Calculated properties

At the PBEsol level, HfTeH₂ (R3m, no. 160) shows a calculated Eg (direct) of 0.779 eV.
According to HSE06, ordered PbS₀.₇₅Se₀.₂₅ (P4/mmm, no. 123) has a calculated bandgap of 0.8 eV.
According to PBEsol, IrRuNi2Si2 (P4mm) has a net spin moment of 0.0 μB/atom.
According to r2SCAN, Sc6Lu2InS3 (C2/m) has an average volume per atom of 22 Å³/atom.